Calculations on vacancy-mediated migration of Li in cubic RhAl [Pm-3m] (substitutional on the Al site, paired with V_Al) with r2SCAN meta-GGA yield a Bader charge of Li (in the lowest state) of 0.84 e, a magnetic moment of Li (in the lowest state) of 0 μB, a relaxation volume (in the lowest state) of -8.6 Å³, a shortest Li-Rh distance (in the lowest state) of 2.60 Å and a shortest Li-Al distance (in the lowest state) of 2.92 Å.

With r2SCAN meta-GGA, we obtain for an extra Li atom in amorphous W50Si20N30 (relaxed from the largest voids, mean over sites) (remark: a learned potential made the glass) a Bader charge of Li (at rest) of 0.84 e, a Bader volume of Li (at rest) of 2.6 Å³, a magnetic moment of Li (at rest) of 0 μB and a distance from Li to its nearest atom (at rest) of 1.95 Å.

With r2SCAN meta-GGA, we obtain for Li_i diffusion in cubic Ta [Im-3m] a Bader charge of Li (at the transition state) of 0.75 e, a magnetic moment of Li (at the transition state) of 0 μB, a relaxation volume (at the transition state) of 13.6 Å³ and a shortest Li-Ta distance (at the transition state) of 2.12 Å.

Calculations on vacancy-mediated migration of Li in cubic Mo3Al [Pm-3n] (substitutional on the Mo site, paired with V_Mo) with r2SCAN meta-GGA yield a Bader charge of Li (in the lowest state) of 0.84 e, a magnetic moment of Li (in the lowest state) of 0 μB, a relaxation volume (in the lowest state) of -3.2 Å³, a shortest Li-Al distance (in the lowest state) of 2.64 Å and a shortest Li-Mo distance (in the lowest state) of 2.72 Å.